Task: estimate the r2SCAN+DMFT at 600 K with a fixed double counting result for cubic WMn intermetallic in Pm3̄m (double counting: fixed, bands: r2scan, kelvin: 600).
Answer: magnetic-ion PDOS normalized to the total DOS at the poorer DMFT gap edge (0 when the gap is absent or determined by a wide band) 0.00 %